Calculated properties

Ru5Ni2Sn4 [P3m1]; PBEsol+DMFT; maximum PM-phase persistent d-shell moment: 0.744 Bohr magnetons; highest instantaneous on-site magnetic moment of the d electrons: 1.719 Bohr magnetons; quasiparticle mass enhancement factor m*/mb: 1.612
VAu3 [P63/mmc]; PBEsol+DMFT (remark: not the ground state); maximum PM-phase persistent d-shell moment: 3.128 Bohr magnetons; highest instantaneous on-site magnetic moment of the d electrons: 3.336 Bohr magnetons
VAu [P4/mmm], +3% strain along the [001] axis, no transverse cell relaxation; PBEsol+DMFT; maximum PM-phase persistent d-shell moment: 1.229 Bohr magnetons; highest instantaneous on-site magnetic moment of the d electrons: 2.322 Bohr magnetons; quasiparticle mass enhancement factor m*/mb: 2.201
Cr4Co2CAs [P-3m1]; PBEsol+DMFT; maximum PM-phase persistent d-shell moment: 0.611 Bohr magnetons; highest instantaneous on-site magnetic moment of the d electrons: 2.209 Bohr magnetons; quasiparticle mass enhancement factor m*/mb: 1.520